Simulation summary

r²SCAN gives an Al monovacancy in wurtzite aluminium nitride [#186] (most stable configuration of each charge state) (remark: not checked against measurements) an Ω_rel for q = -1 with EF at the valence-band maximum of 3.6 Å^3, a relaxation volume in charge state -1 with the Fermi level at the conduction band minimum of -3.1 Å^3, a ∂E^f/∂ε_biax, (001) plane, tensile ε > 0, q = -1, EF = VBM of -210 meV/%, a strain derivative of the defect formation energy for uniaxial stress along [100] (tensile strain positive), charge state -1, EF at the VBM, minimum over defect orientations of -99 meV/% and a strain coefficient of the formation energy (tension positive) for uniaxial loading along [100] with free lateral relaxation, most positive over orientations, charge -1, Fermi level at EV of -63 meV/%.

r²SCAN predicts that the complex formed by H in an interstitial position and H in an interstitial position in beta-trisilicon tetranitride [#176] (most stable configuration of each charge state) (remark: the pair may not be bound; not checked against measurements) has an Ω_rel for q = -2 with EF at the valence-band maximum of 8.3 Å^3, a relaxation volume in charge state -2 with the Fermi level at the conduction band minimum of 3.7 Å^3, a ∂E^f/∂ε_biax, (001) plane, tensile ε > 0, q = -2, EF = VBM of -306 meV/%, a strain derivative of the defect formation energy for uniaxial stress along [100] (tensile strain positive), charge state -2, EF at the VBM, minimum over defect orientations of -109 meV/% and a strain coefficient of the formation energy (tension positive) for uniaxial loading along [100] with free lateral relaxation, most positive over orientations, charge -2, Fermi level at EV of -51 meV/%.

r²SCAN gives N migration by the interstitial mechanism in Pd [Fm-3m] (at the highest saddle for diffusion in three dimensions, N next to 3 Pd) (remark: run without spin, though r2SCAN would give the crystal moments; rough, from a coarse k-mesh) an Ω_rel of 11.0 Å^3.

r²SCAN gives In at a substitutional site in cubic diamond (carbon) (most stable configuration of each charge state) an Ω_rel for q = -1 with EF at the valence-band maximum of 16.8 Å^3, a relaxation volume in charge state -1 with the Fermi level at the conduction band minimum of 16.0 Å^3, a ∂E^f/∂ε_biax, (001) plane, tensile ε > 0, q = -1, EF = VBM of -843 meV/% and a slope of defect formation energy vs. tensile strain, uniaxial stress along [110], charge -1, Fermi level at the valence band edge of -416 meV/%.

DD-r2SCAN gives B on Si's site next to B on Si's site in 3C-SiC [F-43m] (in its lowest form at each charge) (remark: not checked against measurements) an Ω_rel for q = -1 with EF at the valence-band maximum of -9.9 Å^3, a relaxation volume in charge state -1 with the Fermi level at the conduction band minimum of -9.6 Å^3, a (dE_f/dε_∥)_min over orientations, (001) biaxial strain, tension positive, q = -1, EF = E_VBM of 177 meV/%, a maximum dE_f/dε over defect orientations for biaxial tensile strain in the (001) plane, q = -1, EF at the VBM of 203 meV/%, a strain derivative of the defect formation energy for uniaxial stress along [110] (tensile strain positive), charge state -1, EF at the VBM, minimum over defect orientations of 63 meV/% and a strain coefficient of the formation energy (tension positive) for uniaxial loading along [110] with free lateral relaxation, most positive over orientations, charge -1, Fermi level at EV of 136 meV/%.

r²SCAN predicts that P incorporated on the Ni sublattice in CaF2-type nickel disilicide (remark: not checked against measurements) has an Ω_rel of 9.5 Å^3, a formation energy sensitivity to equibiaxial tensile strain in the (001) plane, ∂E_form/∂ε of -59 meV/% and a strain derivative of the defect formation energy under uniaxial tension along [100] of -17 meV/%.

DD-r2SCAN predicts that a Zn monovacancy in zincite (zinc monoxide) (most stable configuration of each charge state) (remark: not checked against measurements) has an Ω_rel for q = -1 with EF at the valence-band maximum of 2.4 Å^3, a relaxation volume in charge state -1 with the Fermi level at the conduction band minimum of -0.1 Å^3, a ∂E^f/∂ε_biax, (001) plane, tensile ε > 0, q = -1, EF = VBM of -19 meV/%, a strain derivative of the defect formation energy for uniaxial stress along [100] (tensile strain positive), charge state -1, EF at the VBM, minimum over defect orientations of -9 meV/% and a strain coefficient of the formation energy (tension positive) for uniaxial loading along [100] with free lateral relaxation, most positive over orientations, charge -1, Fermi level at EV of -3 meV/%.

r²SCAN gives O in an interstitial position in cubic Mo3Si (trimolybdenum silicide) [#223] (energetically preferred site, O with 1 Si and 3 Mo neighbors) (remark: rough, from a coarse k-mesh) an Ω_rel of 10.0 Å^3.

HSE predicts that Mg on Ga's site next to interstitial H in beta-Ga2O3 [C2/m] (in its lowest form at each charge) (remark: not checked against measurements) has a relaxation volume of the defect with charge 0 of 4.4 Å^3, a formation energy sensitivity to equibiaxial tensile strain in the (001) plane for the defect with charge 0, ∂E_form/∂ε of -90 meV/% and a slope of defect formation energy vs. axial tensile strain, uniaxial stress in the [100] direction, q = 0 of -43 meV/%.

RPBE predicts that In incorporated on the Ni sublattice in B2 nickel monoaluminide (remark: not checked against measurements) has an Ω_rel of 14.7 Å^3, a formation energy sensitivity to equibiaxial tensile strain in the (001) plane, ∂E_form/∂ε of -94 meV/% and a strain derivative of the defect formation energy under uniaxial tension along [100] of -28 meV/%.

HSE predicts that Au on Zr's site in monoclinic ZrO2 [P21/c] (in its lowest form at each charge) (remark: not checked against measurements) has an Ω_rel for q = +2 with EF at the valence-band maximum of 1.2 Å^3 and a relaxation volume in charge state +2 with the Fermi level at the conduction band minimum of 0.0 Å^3.

GGA-PBEsol gives Zn in an interstitial position in sinoite (disilicon dinitride oxide) (at the lowest point of the migration energy curve) (remark: not checked against measurements) a relaxation volume of the defect with charge 0 of 12.0 Å^3.

GGA-PBEsol predicts that H in an interstitial position in alpha-germanium (at the lowest point of the migration energy curve) (remark: the same calculation in r2SCAN missed its lab check) has an Ω_rel for q = -1 with EF at the valence-band maximum of 3.6 Å^3 and a relaxation volume in charge state -1 with the Fermi level at the conduction band minimum of -3.4 Å^3.

HSE gives Ge incorporated on the La sublattice in hexagonal lanthanum sesquioxide (most stable configuration of each charge state) (remark: not checked against measurements) an Ω_rel for q = -1 with EF at the valence-band maximum of 5.6 Å^3, a relaxation volume in charge state -1 with the Fermi level at the conduction band minimum of 4.8 Å^3, a ∂E^f/∂ε_biax, (001) plane, tensile ε > 0, q = -1, EF = VBM of -30 meV/%, a strain derivative of the defect formation energy for uniaxial stress along [100] (tensile strain positive), charge state -1, EF at the VBM, minimum over defect orientations of -14 meV/% and a strain coefficient of the formation energy (tension positive) for uniaxial loading along [100] with free lateral relaxation, most positive over orientations, charge -1, Fermi level at EV of 0 meV/%.

HSE predicts that P on In's site next to a vacancy of In in zinc-blende InP [F-43m] (in its lowest form at each charge) has an Ω_rel for q = -1 with EF at the valence-band maximum of -37.4 Å^3, a relaxation volume in charge state -1 with the Fermi level at the conduction band minimum of -51.6 Å^3, a (dE_f/dε_∥)_min over orientations, (001) biaxial strain, tension positive, q = -1, EF = E_VBM of 111 meV/%, a maximum dE_f/dε over defect orientations for biaxial tensile strain in the (001) plane, q = -1, EF at the VBM of 170 meV/%, a strain derivative of the defect formation energy for uniaxial stress along [110] (tensile strain positive), charge state -1, EF at the VBM, minimum over defect orientations of 34 meV/% and a strain coefficient of the formation energy (tension positive) for uniaxial loading along [110] with free lateral relaxation, most positive over orientations, charge -1, Fermi level at EV of 85 meV/%.

DD-r2SCAN predicts that the divacancy in c-elemental silicon (most stable configuration of each charge state) (remark: the spin is unsure) has an Ω_rel for q = -1 with EF at the valence-band maximum of -25.2 Å^3, a relaxation volume in charge state -1 with the Fermi level at the conduction band minimum of -22.5 Å^3, a (dE_f/dε_∥)_min over orientations, (001) biaxial strain, tension positive, q = -1, EF = E_VBM of 150 meV/%, a maximum dE_f/dε over defect orientations for biaxial tensile strain in the (001) plane, q = -1, EF at the VBM of 291 meV/%, a strain derivative of the defect formation energy for uniaxial stress along [110] (tensile strain positive), charge state -1, EF at the VBM, minimum over defect orientations of 36 meV/% and a strain coefficient of the formation energy (tension positive) for uniaxial loading along [110] with free lateral relaxation, most positive over orientations, charge -1, Fermi level at EV of 237 meV/%.

r²SCAN predicts that C in an interstitial position in cubic V (vanadium metal) [#229] (lowest-energy site, C coordinated by 6 V) (remark: run without spin, though r2SCAN would give the crystal moments; rough, from a coarse k-mesh) has an Ω_rel of 7.3 Å^3.

RPBE predicts that the Mo–vacancy pair in hcp cobalt metal (at the lowest point of the migration energy curve) (remark: a rival form or path lies close; this method missed its lab check) has an Ω_rel of 0.2 Å^3.

GGA-PBEsol gives Ta at a substitutional site in fcc platinum (remark: this method missed its lab check) an Ω_rel of 1.6 Å^3, a formation energy sensitivity to equibiaxial tensile strain in the (111) plane, ∂E_form/∂ε of -22 meV/% and a strain derivative of the defect formation energy under uniaxial tension along [100] of -5 meV/%.

HSE gives interstitial Ni in α-Al2O3 [R-3c] (in its lowest form at each charge) (remark: not checked against measurements) a relaxation volume of the defect with charge 0 of 12.0 Å^3, a formation energy sensitivity to equibiaxial tensile strain in the (001) plane for the defect with charge 0, ∂E_form/∂ε of -243 meV/%, a minimum ∂E_form/∂ε over orientations, uniaxial tension along [100] with lateral relaxation, charge state 0 of -96 meV/% and a highest slope of formation energy vs. tensile strain among defect orientations, uniaxial stress along [100], charge 0 of -72 meV/%.

HSE predicts that N on O's site in HfSiO4 [I41/amd] (in its lowest form at each charge) (remark: not checked against measurements) has an Ω_rel for q = -1 with EF at the valence-band maximum of 3.3 Å^3, a relaxation volume in charge state -1 with the Fermi level at the conduction band minimum of -0.7 Å^3, a ∂E^f/∂ε_biax, (001) plane, tensile ε > 0, q = -1, EF = VBM of -46 meV/%, a strain derivative of the defect formation energy for uniaxial stress along [100] (tensile strain positive), charge state -1, EF at the VBM, minimum over defect orientations of -23 meV/% and a strain coefficient of the formation energy (tension positive) for uniaxial loading along [100] with free lateral relaxation, most positive over orientations, charge -1, Fermi level at EV of -20 meV/%.

DD-r2SCAN predicts that Zn on B's site in BN [F-43m] (in its lowest form at each charge) (remark: not checked against measurements) has a relaxation volume of the defect with charge 0 of 9.5 Å^3, a formation energy sensitivity to equibiaxial tensile strain in the (001) plane for the defect with charge 0, ∂E_form/∂ε of -382 meV/%, a minimum ∂E_form/∂ε over orientations, uniaxial tension along [110] with lateral relaxation, charge state 0 of -222 meV/% and a highest slope of formation energy vs. tensile strain among defect orientations, uniaxial stress along [110], charge 0 of -164 meV/%.

r²SCAN predicts that I diffusing interstitially in cubic W (wolfram) [#229] (highest saddle point for 3D diffusion, I coordinated by 8 W, host W displaced from lattice sites) (remark: rough, from a coarse k-mesh) has an Ω_rel of 32.6 Å^3.

r²SCAN gives the complex formed by Li incorporated on the Ga sublattice and O incorporated on the N sublattice in hexagonal gallium mononitride (most stable configuration of each charge state) (remark: not checked against measurements) a relaxation volume of the defect with charge 0 of 0.7 Å^3, a formation energy sensitivity to equibiaxial tensile strain in the (001) plane for the defect with charge 0, ∂E_form/∂ε of -63 meV/%, a minimum ∂E_form/∂ε over orientations, uniaxial tension along [100] with lateral relaxation, charge state 0 of -22 meV/% and a highest slope of formation energy vs. tensile strain among defect orientations, uniaxial stress along [100], charge 0 of -21 meV/%.

r²SCAN predicts that the complex formed by Cu incorporated on the Ca sublattice and a Ca monovacancy in cubic calcium difluoride (at the lowest point of the migration energy curve) (remark: a rival form or path lies close; an unsure charge correction; not checked against measurements) has an Ω_rel for q = -2 with EF at the valence-band maximum of 11.5 Å^3 and a relaxation volume in charge state -2 with the Fermi level at the conduction band minimum of -10.0 Å^3.

HSE gives C incorporated on the O sublattice in α-quartz silicon(IV) oxide (most stable configuration of each charge state) (remark: energies and stresses disagree on it; not checked against measurements) an Ω_rel for q = -2 with EF at the valence-band maximum of 2.5 Å^3 and a relaxation volume in charge state -2 with the Fermi level at the conduction band minimum of -31.1 Å^3.

DD-r2SCAN predicts that the complex formed by F incorporated on the O sublattice and F incorporated on the O sublattice in baddeleyite-type hafnium(IV) oxide (most stable configuration of each charge state) (remark: not checked against measurements) has a relaxation volume of the defect with charge 0 of -3.4 Å^3, a formation energy sensitivity to equibiaxial tensile strain in the (001) plane for the defect with charge 0, ∂E_form/∂ε of 61 meV/% and a slope of defect formation energy vs. axial tensile strain, uniaxial stress in the [100] direction, q = 0 of 86 meV/%.

r²SCAN gives the complex formed by Si incorporated on the In sublattice and a Ga monovacancy in CuAu-I ordered InGaAs2 [#115] (alloy with ordered site occupancies, energetically preferred defect structure taken separately for each charge) (remark: not checked against measurements) an Ω_rel for q = -1 with EF at the valence-band maximum of -29.2 Å^3, a relaxation volume in charge state -1 with the Fermi level at the conduction band minimum of -44.6 Å^3, a ∂E^f/∂ε_biax, (001) plane, tensile ε > 0, q = -1, EF = VBM of 110 meV/%, a min ∂E_form/∂ε for uniaxial stress along tetragonal [100], tension positive, minimum taken over orientations, charge state q = -1, εF = VBM of 43 meV/% and a maximum strain derivative of the defect formation energy over orientations, uniaxial tension along [100] of the tetragonal cell, charge state -1, Fermi level at the VBM of 66 meV/%.

HSE predicts that Hf on In's site in bixbyite In2O3 [Ia-3] (in its lowest form at each charge) (remark: not checked against measurements) has an Ω_rel for q = +1 with EF at the valence-band maximum of -1.1 Å^3, a relaxation volume in charge state +1 with the Fermi level at the conduction band minimum of 4.8 Å^3, a (dE_f/dε_∥)_min over orientations, (001) biaxial strain, tension positive, q = +1, EF = E_VBM of 7 meV/%, a maximum dE_f/dε over defect orientations for biaxial tensile strain in the (001) plane, q = +1, EF at the VBM of 17 meV/%, a strain derivative of the defect formation energy for uniaxial stress along [110] (tensile strain positive), charge state +1, EF at the VBM, minimum over defect orientations of 0 meV/% and a strain coefficient of the formation energy (tension positive) for uniaxial loading along [110] with free lateral relaxation, most positive over orientations, charge +1, Fermi level at EV of 8 meV/%.

r²SCAN predicts that Mn incorporated on the Ta sublattice in theta-tantalum(III) nitride [#187] (remark: not checked against measurements) has an Ω_rel of -2.0 Å^3, a m_loc (solute) of 3.2 Bohr magnetons, a change in total magnetic moment due to the defect of 2.2 Bohr magnetons, a formation energy sensitivity to equibiaxial tensile strain in the (001) plane, ∂E_form/∂ε of 20 meV/% and a strain derivative of the defect formation energy under uniaxial tension along [100] of 7 meV/%.

r²SCAN predicts that Cu in an interstitial position in C-type scandium sesquioxide (at the lowest point of the migration energy curve) (remark: a rival form or path lies close; not checked against measurements) has an Ω_rel for q = +1 with EF at the valence-band maximum of 7.4 Å^3 and a relaxation volume in charge state +1 with the Fermi level at the conduction band minimum of 8.7 Å^3.

RPBE predicts that the complex formed by W incorporated on the Ti sublattice and a Ti monovacancy in delta-titanium(III) nitride (at the lowest point of the migration energy curve) (remark: a rival form or path lies close; not checked against measurements) has an Ω_rel of -2.5 Å^3.